DFT results

Calculations on the (110) face of cubic FeGa [Pm-3m] (film thickness 10.2 Å) with LDA (remark: doubtful) yield a magnetization M of 0.71 μB per atom. With r2SCAN, we obtain for a neutral Sr monovacancy (VSr) (8-fold site) in bilayer iridate Sr$_3$Ir$_2$O$_7$ [Ccce] (simulation box of 48 atoms) (remark: doubtful) a mean density of states in a window of roughly ±0.4 eV centred on E$_F$ of 0.572 states/eV per atom. With MACE-MPA-0+D3(BJ) (machine-learned potential), we obtain for Al substituting for Cd in CdHgBr4 [P-4m2] (under +2% of biaxial strain in the (001) plane, 1 in 4) an energy of substitution of -0.45 eV. Calculations on the (100) face of tetragonal Ga$_2$AlAs$_2$Sb [I-4m2] (film thickness 4.2 Å) with PBE yield a calculated band gap of 1.04 eV. Calculations on a neutral Si antisite on the Ge site (SiGe) (next to 1 Ge and 3 Si) in orthorhombic ordered Si$_{0.5}$Ge$_{0.5}$ [Amm2] (in-plane biaxial strain of -1.2%, (100) orientation (pseudocubic {110}), 32-atom simulation cell, Ge-rich growth conditions) with r2SCAN (remark: doubtful: it includes the strain energy of another functional's geometry) yield a defect formation enthalpy ΔH$_f$ of -0.04 eV. Calculations on a neutral Cl monovacancy (VCl) in cubic calcium dichloride (CaCl$_2$) [Fm-3m] (simulation box of 24 atoms) with r2SCAN yield a total spin moment m$_s$ of the cell of 1 μB and a maximum local spin moment of 0.037 μB. With rev-vdW-DF2, we obtain for Cr substituting for Ni in NiTe2 [C2/m] (under -0.75% of biaxial strain in the (10-10) plane, 1 in 8) an energy of substitution of 0.71 eV. With r2SCAN, we obtain for Al3PSbAs [Cm] an avg. distance from As to its 4 NNs of 2.491 angstrom and an avg. distance from Sb to its 4 NNs of 2.611 angstrom. Calculations on Al substituting for Mg (next to 1 S and 3 Te) in Mg3S2Te [P3m1] (1 in 12) with LDA (remark: doubtful) yield a total spin moment m$_s$ of the cell of 0.000 μB and a maximum local spin moment of 0.000 μB. With GLLB-SC, we obtain for an atomically thin sheet of monoclinic ordered W$_{0.5}$Mo$_{0.5}$Se$_{1.75}$Te$_{0.25}$ [Pm] (1 layer thick) a calculated E$_g$ (direct) of 2.078 eV. Calculations on a C-for-P substitution (CP) (site 4 of 5) in monoclinic B$_6$P$_5$As [Cm] (substituted fraction x = 1/15) with r2SCAN yield a lattice parameter a of 10.63 angstrom, a unit-cell parameter b of 3.204 angstrom, a cell length c of 9.076 angstrom, a mean dopant–neighbour distance over the 4 closest atoms of 1.712 angstrom and a lattice volume change on a per-atom basis of -2.669 %. Calculations on triclinic In$_5$GaAs$_2$P$_4$ [P1] with PET-OMat-S (machine-learned potential) yield an enthalpy of formation of -0.25 eV/atom.